Simulation summary

crystal; case; functional; remark; magnetic moment of the Co solute [μB]
Co at the Σ5 (001) twist grain boundary in fcc Cu; substituting for Cu, 3.13 solute atoms per nm²; LDA; -; 1.37
Co-decorated Σ9 [1-10] (221) symmetrical tilt GB in CsCl-type NiAl (Co on Ni sites); solute coverage of 1.35 nm⁻²; LDA; "a lower structure may exist; the solute's site lies off the boundary plane; the functionals differ on the solute's moment"; 0.00